[DFT (PBEsol)] RuB (Immm), (010) surface, 12.3 Å film: work function φ = 5.57 eV
[HSE06 hybrid DFT] Ti6GaN (R-3), (11-20) surface, 3.8 Å film: work function φ = 3.67 eV
[r2SCAN meta-GGA] BaMgAu2 (R-3m), (11-20) surface, 14.1 Å film: work function φ = 3.07 eV
[DFT (PBEsol)] zirconium titanium germanide Zr2Ti3Ge4 (P21/c, no. 14), (010)-oriented surface, 10.3 Å film: work function φ = 3.40 eV
[r2SCAN meta-GGA] WCr intermetallic (P4/nmm, no. 129), (001)-oriented surface, 6.0 Å film: work function φ = 4.39 eV
[r2SCAN+D3(BJ)] simple cubic polonium, (311)-oriented surface, 5.0 Å film: work function φ = 4.87 eV
[HSEsol] ScZnSn (Pnma), (100) surface, 13.3 Å film: work function φ = 4.41 eV
[DFT-LDA] CaHf4Zn5 intermetallic (P4/mmm, no. 123), (110)-oriented surface, 9.4 Å film: work function φ = 3.35 eV
[DFT (PBEsol)] zirconium titanium molybdenum nitride Zr3TiMo2N6 (C2/m, no. 12), (100)-oriented surface, 15.5 Å film: work function φ = 3.90 eV
[DFT-LDA] vanadium tin sulfide VSnS4 (Imma, no. 74), (110)-oriented surface, 9.8 Å film: work function φ = 5.84 eV
[DFT (PBEsol)] TaFe intermetallic (Pm-3m, no. 221), (110)-oriented surface, 6.4 Å film: work function φ = 4.60 eV
[DFT (PBEsol)] D024 ZrPt3 (P63/mmc, no. 194), (0001)-oriented surface, 11.5 Å film: work function φ = 5.06 eV
[HSEsol] trigonal tellurium (P3121, no. 152), (0001)-oriented surface, 15.9 Å film: work function φ = 4.67 eV [measured: Te (A8, P3121): work function = 4.73 eV (thermionic)]
[rVV10] HfTaS2Se2 (Cm), sheet, 1 layer (remark: doubtful): work function φ = 5.36 eV
[r2SCAN+SOC] titanium telluride Ti3Te4 (C2/m, no. 12), (110)-oriented surface, 10.7 Å film: work function φ = 4.52 eV
[BEEF-vdW] hafnium tantalum silicide HfTaSi, slab cut parallel to the (100) plane, about 11 Å thick (on the ordered crystal's own axes), with Nb for the outermost Ta: work function φ = 4.25 eV
[vdW-DF3-opt2] Ti2VC (P63/mmc), (11-20) surface, 7.3 Å film: work function φ = 3.63 eV
[DFT (PBEsol)] HfAuCuIn intermetallic, slab cut parallel to the (110) plane, about 9 Å thick, with Ni for the outermost Cu: work function φ = 4.36 eV
[HSE06 hybrid DFT] Mg4IrCu2, (0001) film, about 14 Å thick (on the ordered crystal's own axes), with In for the outermost Mg (remark: doubtful): work function φ = 4.35 eV
[r2SCAN meta-GGA] Y2Pt2Sn intermetallic (P4/mbm, no. 127), (100)-oriented surface, 7.6 Å film: work function φ = 3.40 eV
[r2SCAN meta-GGA] titanium copper silicide Ti4CuSi4 (C2/m, no. 12), (010)-oriented surface, 7.2 Å film: work function φ = 4.23 eV
[SG4] hafnium nickel germanide HfNiGe (Pnma, no. 62), (100)-oriented surface, 6.4 Å film: work function φ = 4.44 eV
[DFT (PBEsol)] Ag4Al5 intermetallic (P-1, no. 2), (010)-oriented surface, 8.5 Å film: work function φ = 4.22 eV
[SG4] Ta10Nb intermetallic (C2/m, no. 12), (001)-oriented surface, 21.3 Å film: work function φ = 3.70 eV
[optB86b-vdW+SOC] NbRh intermetallic, slab cut parallel to the (001) plane, about 11 Å thick: work function φ = 4.53 eV
[WC] ScZrPtPd intermetallic (F-43m, no. 216), (110)-oriented surface, 9.3 Å film: work function φ = 3.66 eV
[rev-vdW-DF2] Mg2InBi intermetallic (Pmmn, no. 59), (100)-oriented surface, 10.6 Å film (remark: doubtful: the cells may differ in a second way, such as a distortion that only some of them made, so their differences needn't come from the stated change): work function φ = 3.83 eV
[DFT-LDA] gold silicide Au4Si (C2221, no. 20), (001)-oriented surface, 11.7 Å film: work function φ = 5.27 eV
[HSE06 hybrid DFT] barium scandium oxide Ba2ScO4 (I4/mmm, no. 139), (100)-oriented surface, 4.1 Å film: work function φ = 4.73 eV
[DFT (PBEsol)] Ir3Rh, (111) film, about 9 Å thick: work function φ = 5.52 eV
[HSE06 hybrid DFT] Ag4Al7 intermetallic (C2/m, no. 12), (001)-oriented surface, 13.1 Å film: work function φ = 4.32 eV
[BEEF-vdW] Ta4Au intermetallic (Fmmm, no. 69), (010)-oriented surface, 9.0 Å film: work function φ = 4.90 eV